DFT results

Task: estimate the DFT-PBEsol result for Ca2Pd3Pt3Al4 (Cmmm) (remark: doubtful: the cell and its end members may not have kept one structure).
Answer: energy of mixing from CaPt3Al2 and CaPd3Al2 in the P6/mmm structure -9.301 meV/atom